DFT results

Calculations on the aqueous cleavage of the Si-Cl bond of Si(SiH3)3-Cl (a cluster model of silicon after a halogen's etch) by water (6 further explicit waters, in pure water, direct path with no adduct) with ωB97M-V/SMD//B3LYP-D4 (remark: this method missed its lab check) yield an electronic energy change on forming the reactant complex from the isolated reactants of -32.5 kJ mol⁻¹, a TS ΔEel vs. isolated reactants (Si-O forming, Si-Cl breaking, H transfer) of -17.8 kJ mol⁻¹ and an electronic energy ΔE of the product complex referenced to the free reactants of -51.1 kJ mol⁻¹.

With RPBE, we obtain for Be (beryllium) (P6₃/mmc, no. 194) (in shear on (0001) along [1-100], other stresses relaxed) a shear component of the Cauchy stress at an imposed shear strain of 14.9% of 16.1 GPa, a shear component of the Cauchy stress at an imposed shear strain of 15.8% of 15.4 GPa and a shear component of the Cauchy stress at an imposed shear strain of 17.5% of 12.2 GPa.

Calculations on single Zr atom on freestanding monolayer 1H-MoSe₂ with a V_Mo defect with RPBE on r2SCAN+rVV10 geometries (remark: the same calculation in r2SCAN+rVV10 missed its lab check) yield an E_sheet + E_free atom − E_sheet+atom at the most stable site of 11.71 eV, a penetration transition-state energy vs. free atom of -5.61 eV, an energy at the most stable site relative to an adatom on the pristine sheet of -9.82 eV and a transition-state energy for passing through the sheet, relative to an adatom on the pristine sheet of -3.72 eV.

With HSE06 hybrid DFT, we obtain for the lutetium–yttrium complex (Lu_Hf–Y_Hf) in monoclinic hafnium(IV) oxide (P2₁/c, no. 14) (charge -1, spin 1/2, about C1 symmetry, nucleus: O with 1 Hf at 2.10 Å, 1 Lu at 2.24 Å and 1 Y at 2.34 Å, with the most spin) (remark: this charge is never the stable one) an atomic p spin population ρp (PAW sphere) of 0.658 electrons.

With r2SCAN+rVV10, we obtain for initially bare α-MoO3(010), after replacing 3.1 O per nm² by S (1.29 nm² cell) (remark: the slab may be too thin) a mean net atomic charge (Bader) of added S with 1 Mo neighbors of -0.39 e and a ⟨d(S–Mo)⟩ for added S bonded to 1 Mo of 2.107 Å.

Calculations on a lone F atom on freestanding monolayer h-BN hosting a 21.8° tilt boundary of 5–7 rings with homonuclear B–B bonds (the relaxed defect's two sides differ, and one is called the upper, where it lands from below) with r2SCAN+rVV10 yield a guest height above the sheet's central plane of -1.80 Å, a partial charge on F (Bader) of -0.83 e, a F magnetic moment integrated in the PAW sphere of 0.07 μ_B, a distance from the guest F to the nearest B atom in the sheet of 1.40 Å, a maximum atomic displacement in the sheet of 1.29 Å and a total spin magnetic moment of 1 μ_B.

Calculations on cubic rocksalt (B1) ZnO doped with zirconium on 2.08% of the cation sites, charge-balanced by vacancies on 2.08% of the cation sites (stress-free, one quasi-random Zn46ZrO48 cell) with DFT-LDA (remark: not checked against measurements) yield a lattice parameter a of 4.220 Å.

Calculations on the removal of one surface atom as GaF3(g) on F/GaAs(110) with 11.8 F atoms nm⁻² adsorbed on the originally clean surface (1.35 nm² cell) with r2SCAN+rVV10 (remark: not checked against measurements; a rebuilt layer, which a real surface needn't reach; an upper bound) yield a removal energy of the most easily removed site found, with surface species providing any ligands of 2.89 eV.